Calculated properties

[r²SCAN] Lu3Y2In3 (Cmcm): calculated band gap = 0.00 eV